Computed values

Formula  Space group  Case  Functional  Remark  Result
CsErSe3Zn  Cmcm  Mn_{Zn}, optimal growth conditions for forming the defect  r2SCAN+rVV10 with HSE06 band edges  -  E_f(q = +1, EF = E_VBM) -0.10 eV; E_f(q = 0, EF = E_VBM) 0.02 eV
N3TaZn2  Cmc21  Ta_{Zn}, atomic chemical potentials pinned by the products of host decomposition  r2SCAN with HSE06 band edges  -  E_f(q = +1, EF = E_VBM) 0.30 eV
BeO3Zn2  Imm2  Be_{i}, optimal growth conditions for forming the defect  r2SCAN with HSE06 band edges  further charges may be stable  E_f(q = +1, EF = E_VBM) 0.58 eV
Ba2LaO6Ta  C2/m  Y_{Ba}, optimal growth conditions for forming the defect  r2SCAN with HSE06 band edges  further charges may be stable  E_f(q = +1, EF = E_VBM) -1.77 eV; E_f(q = 0, EF = E_VBM) 2.90 eV; E_f(q = -1, EF = E_VBM) 8.52 eV
Ba2OSe  Pmn21  N_{O}, optimal growth conditions for forming the defect  r2SCAN+rVV10 with HSE06 band edges  -  E_f(q = 0, EF = E_VBM) 1.03 eV
Ge2ON2  Cmc21  Sb on Ge's site, in equilibrium with the phases into which the crystal would decompose  r2SCAN with HSE06 band edges  -  E_f(q = +1, EF = E_VBM) 0.10 eV
ordered Mg0.125Cd0.875O  P3m1  F_{O}, 1b site at fractional coordinates 1/3, 2/3, 0.89, optimal growth conditions for forming this defect  r2SCAN with HSE06 band edges  further charges may be stable; Its formation energy is below zero at every Fermi level, so either the crystal takes up this defect in bulk, or a competing phase that would limit it isn't listed  E_f(q = 0, EF = E_VBM) -0.29 eV
trirutile zinc tantalate  -  Co_{Zn}, optimal growth conditions for forming the defect  r2SCAN with HSE06 band edges  further charges may be stable  E_f(q = 0, EF = E_VBM) 0.00 eV
barium digermanate  Cmce  Ba_{i}, optimal growth conditions for forming the defect  r2SCAN with HSE06 band edges  -  E_f(q = +2, EF = E_VBM) 2.48 eV; E_f(q = +1, EF = E_VBM) 4.80 eV; E_f(q = 0, EF = E_VBM) 7.61 eV
B2CaO6Sn  R-3  Sb_{Sn}, optimal growth conditions for forming the defect  r2SCAN with HSE06 band edges  -  E_f(q = 0, EF = E_VBM) 1.32 eV
Ba3MgTa2O9  P-3m1  La on Ba's site, site 1a at 0 0 0, in the growth that favours it most  r2SCAN with HSE06 band edges  further charges may be stable  E_f(q = +1, EF = E_VBM) -3.75 eV
zinc telluride  -  Hf_{Zn}, optimal growth conditions for forming the defect  r2SCAN+rVV10 with HSE06 band edges  -  E_f(q = -4, EF = E_VBM) 12.60 eV